[HISS] diamond cubic Si, H_i-V_Si associate, net magnetization 0 μB (q = +1), 1 μB (q = 0) (remark: the carrier changes its orbital on the way; from an extrapolated curve; such barriers missed their lab check, and real ones can be far lower): classical electron-capture energy barrier from the crossing of the configuration-coordinate curves, initial charge +1 = 1.37 eV
[DFT-HSE06] beta-Si3N4 in P63/m, Ge on Si's site next to a vacancy of N, on the N site with 3 Si neighbours at a mean 1.73 Å, net spin 0 μB at charge +1 and 1 μB at charge 0, in a metastable form at charge +1 (remark: from an extrapolated curve; such barriers missed their lab check, and real ones can be far lower): classical electron-capture energy barrier from the crossing of the configuration-coordinate curves, initial charge +1 = 1.14 eV
[DFT-r2SCAN] ordered Hf0.5Zr0.5O2 in Pc, Mg_Hf center, net magnetization 1 μB (q = +1), 0 μB (q = 0), metastable geometry for q = 0 (remark: the same atoms are lower as another defect; the host also self-traps holes; from an extrapolated curve; such barriers missed their lab check, and real ones can be far lower): height of the crossing point above the initial-state minimum in the configuration coordinate diagram, hole capture at q = 0 = 0.18 eV, Marcus barrier for valence-band hole capture by the 0 charge state = 0.21 eV
[DFT-r2SCAN] quartz (SiO2) in P3_221, P_Si center, net magnetization 1 μB (q = 0), 0 μB (q = -1), metastable geometry for q = 0 (remark: one charge is never the lowest (negative U); one vibration describes it poorly; such barriers missed their lab check, and real ones can be far lower): classical electron-capture energy barrier from the crossing of the configuration-coordinate curves, initial charge 0 = 0.02 eV, Eb (Marcus), electron capture, q = 0 = 0.04 eV, height of the crossing point above the initial-state minimum in the configuration coordinate diagram, hole capture at q = -1 = 0.93 eV, Marcus barrier for valence-band hole capture by the -1 charge state = 0.28 eV
[DFT-HSE06] c-In2O3, Li_In center, In site surrounded by 6 O atoms averaging 2.19 Å away, m_tot(q = -1) = 1 μB, m_tot(q = -2) = 0 μB (remark: one charge is never the lowest (negative U); the carrier changes its orbital on the way; such barriers missed their lab check, and real ones can be far lower): classical electron-capture energy barrier from the crossing of the configuration-coordinate curves, initial charge -1 = 0.00 eV, Eb (Marcus), electron capture, q = -1 = 0.01 eV
[DFT-HSE06] 2H-AlN, V_Al-Y_Al associate, net magnetization 2 μB (q = -1), 1 μB (q = -2), metastable geometry for q = -1 (remark: from an extrapolated curve; such barriers missed their lab check, and real ones can be far lower): classical electron-capture energy barrier from the crossing of the configuration-coordinate curves, initial charge -1 = 2.23 eV
[DFT-r2SCAN] β-Ga2O3 in C2/m, Te_O center, O site surrounded by 3 Ga atoms averaging 1.91 Å away, m_tot(q = +2) = 0 μB, m_tot(q = +1) = 1 μB (remark: a lower electronic state was found; one charge is never the lowest (negative U); the host also self-traps holes; such barriers missed their lab check, and real ones can be far lower): height of the crossing point above the initial-state minimum in the configuration coordinate diagram, hole capture at q = +1 = 0.00 eV
[DFT-r2SCAN] hexagonal GaN, Sb_N center, net magnetization 1 μB (q = +1), 0 μB (q = 0) (remark: from an extrapolated curve; such barriers missed their lab check, and real ones can be far lower): height of the crossing point above the initial-state minimum in the configuration coordinate diagram, hole capture at q = 0 = 0.02 eV